DFT results

With HISS, we obtain for a substitutional B at a Si dangling-bond site with two C and one N back bonds near the nitrided SiO₂/4H-SiC(112̄0) interface (interface 2, depth 0.7 Å on the 4H-SiC side) (remark: one site in one model; shallow levels aren't counted) a stable charge state across the 4H-SiC band gap of 0.00 e.